First-principles data

We ran DFT (r2SCAN) on MgNb3O8 [Cm] and found that its me* is 2.70 m_0.
We ran r²SCAN+rVV10 on C12H16CoN6O2S2 [P-1, No. 2] and found that its me* is 22.00 m_0.
When C8H12ClN3O3S [P21] is calculated with r²SCAN+rVV10, the me* is 4.50 m_0.
When NH4Ti(C2O4)2·2H2O [P6422] is calculated with r²SCAN+U+rVV10, the me* is 8.70 m_0.
When MnCr2Se2S2 [F-43m, No. 216] is calculated with DFT (r2SCAN), the me* is 0.59 m_0.
We ran DFT (r2SCAN) on Sr2EuPaO6 [C2/m, No. 12] and found that its me* is 12.00 m_0.
When K2NiF4-type K2FeF4 is calculated with r²SCAN+U, the me* is 0.56 m_0.
When SrGa2Si2O8 feldspar is calculated with DFT (r2SCAN), the me* is 0.47 m_0.
We ran r²SCAN+rVV10 on Ba3Sr2CaTe6 [C2/m, No. 12] and found that its me* is 0.38 m_0.
We ran r²SCAN+rVV10 on CsGdHgTe3 [Cmcm, No. 63] and found that its me* is 0.36 m_0.
We ran r²SCAN+U on Ni5Sb(PO4)6 [R3, No. 146] and found that its me* is 6.20 m_0.
When LaBiO2S [P3m1, No. 156] is calculated with DFT (r2SCAN), the me* is 0.65 m_0.
When TlPrTe2 [R-3m, No. 166] is calculated with r²SCAN+rVV10, the me* is 0.57 m_0.
We ran DFT (r2SCAN) on Ba2InV3O11 [P21/c] and found that its me* is 8.20 m_0.
When C20H18CdN8O10 [P-1, No. 2] is calculated with r²SCAN+rVV10, the me* is 3.10 m_0.
We ran DFT (r2SCAN) on triclinic K2Cr2O7 and found that its me* is 41.00 m_0.
We ran r²SCAN+U on Co3V2O8 [Cmc2_1, No. 36] and found that its me* is 4.80 m_0.
When Sr2CrVO6 [Fm-3m, No. 225] is calculated with r²SCAN+U, the me* is 0.94 m_0.
We ran DFT (r2SCAN) on TlAc(SeO3)2 [R-3] and found that its me* is 1.10 m_0.
We ran r²SCAN+rVV10 on C16H16HgN2O8S2 [P-1] and found that its me* is 3.10 m_0.
We ran DFT (r2SCAN) on Cu2GaAlS4 [I-42m, No. 121] and found that its me* is 0.26 m_0.
We ran DFT (r2SCAN) on Sn2(PO4)Cl [Ama2, No. 40] and found that its me* is 0.62 m_0.
When C10H12N4OS [P-1] is calculated with r²SCAN+rVV10, the me* is 4.70 m_0.
When AgInAs2O7 [C2/c, No. 15] is calculated with DFT (r2SCAN), the me* is 0.35 m_0.